r2SCAN+rVV10 gives CsSc16Hf6Te36 (space group P2/m) a volume of 33 Å³/atom.
r2SCAN meta-GGA predicts that Zr16Al4C13S7 (space group P3m1) has a volume of 15 Å³/atom.
HSE06 hybrid DFT predicts that Zn4Be6Ge3Si7N20 (space group Pc) has a volume of 9 Å³/atom.
r2SCAN meta-GGA gives HfCu3 (space group P63/mmc) a volume of 14 Å³/atom.
r2SCAN meta-GGA predicts that ZrAlCN (space group P3m1) has a volume of 12 Å³/atom.
revTPSS gives TaW2Os (space group P4/nmm) a volume of 16 Å³/atom.
r2SCAN meta-GGA predicts that KTcO3 (space group Pm-3m) has a volume of 12 Å³/atom.
r2SCAN meta-GGA predicts that Ni5Sb4O15 (space group P-3) has a volume of 11 Å³/atom.